DFT results

r2SCAN+rVV10 gives La₄SbTe₃ in Cmmm a maximum ρλ over the transport axes of 19.1 ×10⁻¹⁶ Ω m².
DFT-r2SCAN predicts that Pa₂CH₂ in P3̄m1 has a maximum ρλ over the transport axes of 21.2 ×10⁻¹⁶ Ω m².